First-principles data

crystal	space group	case	method	remark	result
Al5 Co6 Ga1	Cmmm	+0.5% biaxial strain in the (001) plane	SevenNet-0 (machine-learned potential)	-	energy relative to the unstrained cell 0.342 meV/atom; mean in-plane stress, positive in tension 0.949 GPa
PbHgS2	P3m1	-	HSE06@PBE	-	calculated smallest direct gap 1.689 eV
C8H8Br4	P21/c	-	r2SCAN+D3(BJ)	-	calculated smallest direct gap 3.589 eV
Mg3 O8 V2 Zn1	R-3m	+2.4% uniaxial strain along [0001], other dimensions held	HSE06	-	largest spin moment on one atom 1.101 μB
Co1 Ni1 Pd1	Imm2	-	r2SCAN	-	volume 12.3 Å³/atom
pyrite-type tin(IV) oxide	Pa-3	+1.12% shear strain between [110] and [001]	HSE06	doubtful	hole mass (harmonic mean over directions) 1.826 m_e
germanium diarsenide	Pa-3	-	vdW-DF-cx	-	density of states within about 0.4 eV of the Fermi level 0.387 states/eV per atom
Cd3 Mg1 O4	Cmmm	Imma order	N12	-	volume 12.1 Å³/atom
Ga3 Ru2 Y2	C2/m	-	SevenNet-l3i5 (machine-learned potential)	-	volume 19.0 Å³/atom
Co1 Mn6 Ni3	P4mm	-	SevenNet-l3i5 (machine-learned potential)	-	elastic constant C44 141.6 GPa; Poisson's ratio (Hill average) 0.266; longitudinal speed of sound in a polycrystal 5.801 km/s; transverse speed of sound in a polycrystal 3.275 km/s; elastic Debye temperature 487.7 K
Ge1 In2 P4 Sn1	Fmm2	-1.5% biaxial strain in the (001) plane	r2SCAN	-	longest distance from Ge to its first shell of neighbours 2.357 Å; strain normal to the (001) plane 2.208 %
Ca2 S2 Se2 Sn1	I4/mmm	-	PET-OMat-S (machine-learned potential)	without LO-TO splitting	highest zone-center phonon frequency 344 cm-1
Co4 Nb1 Ta1	F-43m	-	MACE-MPA-0 (machine-learned potential)	-	bulk modulus 240 GPa
C2 Hf1 Zr2	Immm	-	r2SCAN+rVV10	doubtful: it includes the strain energy of another functional's geometry	formation energy -0.90 eV/atom
Al1 Rh6 Zr1	P4/mmm	-1% biaxial strain in the (001) plane	r2SCAN	-	strain normal to the (001) plane 1.198 %
Ge2 H6 K1 Tl1	Pm	-	PBEsol	-	bulk modulus 13 GPa